Simulation summary

HSE06 ΔSCF on r2SCAN+rVV10 geometries gives an N atom (in C11H24HfN3; bonded to 2 C and Hf; one of 2 alike) of reacted HfCp(NMe2)3 (split into C9H17HfN2 (on O) and C2H7N (with H from the slab, with no bond to the surface)) on OH-terminated amorphous HfO2 (6.7 OH nm⁻²) (coverage 0.84 per nm²) (remark: not checked against measurements; one small patch, and a learned potential made the glass; other products may be lower) a N 1s core-level shift relative to N bonded to 2 C and one Hf in gas-phase CpHf(NMe2)3 of -1.59 eV.

ωB97X-D3(BJ) predicts that the transition state of the gas-phase protolysis Ir(C2H4)2Cp + HI → Ir(C2H4)2I + CpH (singlet path) has a d(Ir–C) of the breaking bond of 2.21 Å, a Mayer bond index of the breaking Ir···C bond of 1.95, a d(H–I) of the breaking bond of 2.75 Å, a Mayer bond index of the breaking H···I bond of 0.10, a distance between the Ir and I atoms of the bond being made of 4.17 Å and a forming-bond Ir-I Mayer BO of 0.08.

PBEsol on r2SCAN+rVV10 geometries gives a RuAl(110)/Pca2_1-HfO2(001)/RuAl(110) heterostructure under short-circuit boundary conditions (8 cation planes thick, CsCl-type RuAl strained to fit the film, abrupt single-domain model, polarization counted from cubic fluorite) (remark: not checked against measurements) an electric field in the film perpendicular to the interfaces (positive in the polarisation direction) of 2.4 MV/cm.

HSE06 + transition-state theory with r2SCAN prefactors predicts that an O vacancy in amorphous InGaZnO4 (168-atom sample no. 1) (remark: a learned potential made the glass; not checked against measurements; the highest saddle's energy is only estimated) has a log10 of the effective defect diffusivity in cm²/s at 100 °C, Fermi level at the conduction band minimum, including trapping at charge 0 of -22.8, a log10 of the effective defect diffusivity in cm²/s at 200 °C, Fermi level at the conduction band minimum, including trapping at charge 0 of -18.2, a log10 of the effective defect diffusivity in cm²/s at 300 °C, Fermi level at the conduction band minimum, including trapping at charge 0 of -15.3 and a log10 of the effective defect diffusivity in cm²/s at 400 °C, Fermi level at the conduction band minimum, including trapping at charge 0 of -13.2.

DFT (r2SCAN) gives ZrO2:(Zn,W) in the polar Pca2₁ phase, on 3.12% and 3.12% of cation sites respectively (stress-free, one quasi-random Zr30ZnWO64 cell, single domain, axis 1 the long one and 3 along the polarization as counted from fluorite) (remark: not checked against measurements) an elastic stiffness constant C11 of 302 GPa, an elastic stiffness constant C22 of 366 GPa, an elastic stiffness constant C33 of 365 GPa, an elastic stiffness constant C23 of 118 GPa, an elastic stiffness constant C13 of 84 GPa and an elastic stiffness constant C12 of 112 GPa.

harmonic transition-state theory on rev-vdW-DF2 gives N(CH3)2* → CH3NCH2* + H* on Mo(111) (remark: this method missed its lab check on barriers) a log10 of the rate constant of the forward reaction in s⁻¹ at 200 °C of 7.2, a log10 of the rate constant of the forward reaction in s⁻¹ at 300 °C of 8.2, a log10 of the rate constant of the forward reaction in s⁻¹ at 400 °C of 8.8 and a log10 kb (s⁻¹ per site, unit coverages) at 300 °C of 4.6.

rev-vdW-DF2//r2SCAN+rVV10 predicts that TiCl4 adsorbed at the fluorinated (10-10) face of wurtzite ZnO, 11.9 F per square nanometre (coverage 0.75 per nm², intact) (remark: not checked against measurements; partly dissociated, with a bond stretched by over 18%; the surface is metastable, as it has a lower form; at best metastable, as a reacted form is lower in r2SCAN+rVV10; a bond of the surface opens) has an E_ads (negative for stable adsorption) of -1.03 eV.

transition-state theory on r2SCAN+rVV10 gives methoxo(methyl)bis(methylcyclopentadienyl)hafnium adsorbed on a full inhibitor layer of bis(dimethylamino)dimethylsilane (bound by SiMe2(NMe2)2 + H* → SiC4H12N* + C2H7N; 2.1 per nm²) on amorphous SiO2 with 4.1 OH per nm² (1.45 nm² cell) (remark: not checked against measurements; one patch of a glass that a learned potential made; the slab has a lower form; with estimated vibrations) an Arrhenius Ea for molecular desorption at 250 °C of 0.80 eV, a log10 of the pre-exponential for desorption of the adsorbed molecule without reaction, in s⁻¹, at 250 °C of 18.8, a base-10 logarithm of the rate constant for desorption of the intact molecule in s⁻¹ at 150 °C of 9.2, a base-10 logarithm of the rate constant for desorption of the intact molecule in s⁻¹ at 250 °C of 11.0 and a base-10 logarithm of the rate constant for desorption of the intact molecule in s⁻¹ at 350 °C of 12.3.

LAK on r2SCAN geometries gives an O atom (bonded to 2 In and 1 Ga; 3.83 Å from the defect) at interstitial H (charge -1; as H on metal; nearest metals In at 1.9 Å, In at 2.0 Å, Ga at 2.8 Å, In at 3.0 Å and In at 3.1 Å) in amorphous mixed oxide of indium, gallium and zinc in the atomic proportions 4:1:1 (remark: such values missed their lab check; a learned potential made the glass; usually not the lowest form at this charge) an electric quadrupole coupling constant C_Q of the O-17 nucleus of 4.95 MHz.

transition-state theory on rev-vdW-DF2//r2SCAN+rVV10 predicts that the reaction [C4H9S]* + MoCl5 → Cl* + [C4H9S]MoCl4 at a full inhibitor layer of butanethiol (bound by BuSH + OH* → C4H9S* + H2O; 5.7 per nm²) on OH-terminated wz-CoO(0001), 5.7 bridge-bonded OH per nm², a model for cobalt's native oxide (1.40 nm² cell, gas at 10 Pa) (remark: not checked against measurements; a higher saddle may lie on the way; from a constrained structure, not a true saddle; in the adsorbed product the ligand only bridges to the surface; its electronic state is in doubt; other bonds change too; the separated products may be too high; this method nearly closes the oxide's gap; with estimated vibrations) has a common logarithm of the net per-site reaction rate in s⁻¹ at 250 °C, competition from other reactions ignored of -16.6, a common logarithm of the net per-site reaction rate in s⁻¹ at 400 °C, competition from other reactions ignored of -13.0 and a common logarithm of the net per-site reaction rate in s⁻¹ at 550 °C, competition from other reactions ignored of -10.7.

r2SCAN on HSE06 geometries gives the Al-Fe pair (Al(Si)–Fe(i)) in c-Si (charge 0, spin 3/2, about Cs symmetry, nucleus: Si with 4 Si at 2.36 to 2.42 Å and 1 Fe at 2.72 Å, 2.72 Å from the atom with the most spin, mean of 2 alike) a ∫(ρ↑ − ρ↓) dV over the atom's Voronoi cell of 0.014 electrons.

r2SCAN+rVV10 gives the reaction Mo(C6H6)2 → Mo(C6H6)* + C6H6 at a full inhibitor layer of acetic acid (bound by AcOH + NH2* → C2H3O2* + NH3; 4.3 per nm²) on NH2/NH-terminated amorphous Si3N4 (4.3 NH2/nm², 4.3 NH/nm²) (1.16 nm² cell) (remark: not checked against measurements; a structure isn't fully relaxed; from a constrained structure, not a true saddle; its edge-sharing tetrahedra may be unusually reactive; one patch of a glass that a learned potential made; the slab has a lower form; the true top may be higher) a transition-state energy relative to the separated reactants of 0.47 eV and a TS energy on the inhibited surface relative to that on the uninhibited surface, each at its best site of -0.79 eV.

ωB97M-V//PBE0-D3(BJ) gives the gas-phase reaction Sn(NEt2)2 → SnH(NEt2) + EtN=CHMe (remark: not checked against measurements) a ΔH_298K for the reaction of 100.5 kJ mol⁻¹, a reaction Gibbs energy, ΔrG, at T = 298 K and p = 1 bar of 42 kJ mol⁻¹, a reaction Gibbs energy, ΔrG, at T = 500 K and p = 1 bar of -1 kJ mol⁻¹ and a reaction Gibbs energy, ΔrG, at T = 700 K and p = 1 bar of -43 kJ mol⁻¹.

hybrid DFT (HSE06) gives Bi replacing Ta in B-Ta2O5 (remark: the carriers may be the host's own; a charge may not be stable) a max. stable charge state q of 2 e.

PBEsol on rescaled r2SCAN geometries predicts that a freestanding 0.94-nm-thick (110)-oriented thin film of Nb [Im-3m, #229] (4 atomic layers) has a DOS at EF of 1.23 states/(eV atom).

RPBE//r2SCAN+rVV10 gives the reaction CoCp2 → C10H9Co* + H* (by C-H scission; CoCp2 = bis(cyclopentadienyl)cobalt) on bare Ru(0001) (1.01 nm² cell) (remark: not checked against measurements) an energy of the adsorbed products relative to the separated reactants of -0.53 eV.

r2SCAN + spin-orbit coupling gives LuCd3 [Cmcm, #63] (r2SCAN structure, axes c < a < b) a ballistic conductance per unit area across the (001) plane of 0.574 ×10¹⁵ S/m², a ballistic conductance per unit area across the (100) plane of 0.390 ×10¹⁵ S/m², a ballistic conductance per unit area across the (010) plane of 0.447 ×10¹⁵ S/m², a ballistic conductance per unit area across the (110) plane of 0.400 ×10¹⁵ S/m², a ballistic conductance per unit area across the (101) plane of 0.537 ×10¹⁵ S/m² and a ballistic conductance per unit area across the (011) plane of 0.564 ×10¹⁵ S/m².

DFT (r2SCAN) predicts that Al-terminated θ-CuAl2(100) with 15.6 O atoms per nm², deposited at random and annealed (mean of 2 samples, cut with its top layer 1.09 Å above the next (Al) layer, 115 Å² surface cell) (remark: the bare face reconstructs in this cell) has an average interfacial Al-O bond length (added atoms to substrate) of 1.80 Å.

transition-state theory on optB88-vdW//r2SCAN+rVV10 predicts that HfCl4 adsorbed on a full inhibitor layer of thiophene (bound by thiophene → C4H4S*; 2.7 per nm²) on bare W(110) (1.48 nm² cell) (remark: not checked against measurements; with estimated vibrations) has an Arrhenius Ea for molecular desorption at 250 °C of 0.79 eV, a base-10 logarithm of the rate constant for desorption of the intact molecule in s⁻¹ at 150 °C of 8.9, a base-10 logarithm of the rate constant for desorption of the intact molecule in s⁻¹ at 250 °C of 10.7 and a base-10 logarithm of the rate constant for desorption of the intact molecule in s⁻¹ at 350 °C of 11.9.

r2SCAN+rVV10//rev-vdW-DF2 gives AlB2 [P6/mmm, #191] (remark: not checked against measurements) a ΔHf(298 K), harmonic approximation of -0.061 eV/atom.

HSE06 (partly with r2SCAN force constants) + T-matrix and Boltzmann transport gives In replacing C in 4H-SiC (4H polytype, hexagonal (h) C site, charge +1, 2 unpaired electrons, no free-carrier scattering, 1e20 defects/cm³, 300 K, relaxation-time approximation) (remark: the same calculation in r2SCAN missed its lab check on dopants that give free carriers; the defect's scattering is probably a little low; leaves out scattering by the defect's spin or reorientation; from a small supercell, whose images affect the defect strongly) a frequency up to which the spectral thermal conductivity integrates to 50% of κ_lat of 2.6 THz and a phonon mean free path (MFP) at which cumulative κ reaches 50% of the total of 300 nm.

DFT (LDA) predicts that the tetragonal (P42/nmc) phase of ZrO2 doped with Dy on 6.25% of cation sites, with 1.56% of the O sites vacant for charge compensation (stress-free, one quasi-random Zr30Dy2O63 cell) (remark: the same calculation in r2SCAN+rVV10 missed its lab check) has an average clamped static dielectric constant of 35.8, a smallest principal static relative permittivity, strain-clamped of 23.6, an intermediate principal static κ at fixed strain of 40.1 and a highest principal component of the static clamped-strain permittivity of 43.8.

DLPNO-CCSD(T)/CBS//B3LYP-D4 plus ωB97M-V/SMD solvation gives acid hydrolysis of the Si–C bond in the low-k organosilicate cluster model SiF3-CH3 by aqueous H3O⁺ (1 further explicit water, etchant at 1 mol/L, associative path) (remark: this method missed its lab check; no saddle was found, so a constrained structure stands in for it; in ωB97M-V/SMD it lies below a neighboring minimum, so is no barrier from that side; with so few waters the separated reactants lie too high, so the etchant seems too reactive) a ΔG‡(TS1) vs. separated reactants (Si–O formation, 25 °C) of 71.6 kJ mol⁻¹.

CCSD(T)//ωB97X-D3(BJ) gives dissociative electron capture by gaseous FeF3 to give FeF2⁻ and atomic fluorine (remark: not checked against measurements; spin-contaminated) a thermodynamic threshold (T = 0 K) of 2.38 eV.

rev-vdW-DF2 predicts that SiOH(ads) on Mo3Si(110) with Si termination has a Bader charge on the adsorbate (net) of -0.10 e, an adsorption-induced work function change at a coverage of one adsorbate per 1.35 nm² of -0.10 eV and a highest harmonic vibrational frequency of the adsorbate of 3697 cm^-1.

rev-vdW-DF2 predicts that the surface reaction AlH(CH3)2Br* + TiBr3* → Al(CH3)2Br* + TiHBr3* on the Al-terminated γ-TiAl(110) surface (remark: this method missed its lab check; a bond is so stretched that an adsorbate may be little more than its pieces; close to its periodic image, so may depend on the cell's size; the barrier may be far too high, as the path may not begin at the reactant's lowest pose; only an estimate, as no saddle converged) has an activation energy relative to the separately adsorbed reactants of 0.45 eV.

RPBE-D3//r2SCAN+rVV10 gives SiMe2(NMe2)2 adsorbed on Si0.5Ge0.5(100)-(2×1), with one H on each dimer atom (coverage 0.82 per nm², intact) (remark: not checked against measurements; one random arrangement of the alloy) an E_ads (negative for stable adsorption) of -0.52 eV.

PBE0-D3(BJ) predicts that the gas-phase reaction SiF3(OiPr) → SiHF3 + Me2CO has an imaginary frequency of the transition state (absolute value) of 504 cm^-1, a d(C-H) of the breaking bond in the transition state of 1.676 Å, a d(Si-O) of the breaking bond in the transition state of 1.879 Å and a r‡(Si···H), forming of 1.568 Å.

r2SCAN with HSE06 band edges predicts that an interstitial Ru atom in HfSiO4 [I4_1/amd, #141] (remark: a lower state may be missing; less sure for a partly filled d or f shell; an unsure finite-size correction; the host's gap may be too narrow) has a (+4/+3) defect level above the top of the valence band of 0.60 eV, a (+4/+3) defect level below the bottom of the conduction band of 6.64 eV, a (+3/+2) defect level above the top of the valence band of 1.74 eV and a (+3/+2) defect level below the bottom of the conduction band of 5.51 eV.

ωB97X-D3(BJ) gives gaseous AsN⁺ (doublet, cation of: arsenic mononitride) a zero-point energy of 0.063 eV and a harmonic wave number ν̃_harm of 1013 cm^-1.

HISS predicts that W_Hf defect near the interface between amorphous HfO2 and the amorphous InGa3Zn2O8 beneath it (0.6 Å into the amorphous HfO2 from interface 2, at a site bonded to 6 O) (remark: one site in one model; the same calculation in HSE06 missed its lab check) has a defect level (+2/+1) above EV of a-InGa3Zn2O8 of 3.09 eV.

PBEsol (partly with r2SCAN force constants) + T-matrix and Boltzmann transport predicts that Re replacing Al in 2H-AlN (charge +2, 2 unpaired electrons, no free-carrier scattering, 1e20 defects/cm³, averaged over directions) (remark: the same calculation in r2SCAN missed its lab check on dopants that give free carriers; the defect's scattering is probably a little low; leaves out scattering by the defect's spin or reorientation) has a 300 K lattice thermal conductivity with phonon MFPs boundary-limited to 20 nm of 26.0 W m⁻¹ K⁻¹, a 300 K lattice thermal conductivity with phonon MFPs boundary-limited to 100 nm of 49.1 W m⁻¹ K⁻¹ and a 300 K lattice thermal conductivity with phonon MFPs boundary-limited to 1000 nm of 68.0 W m⁻¹ K⁻¹.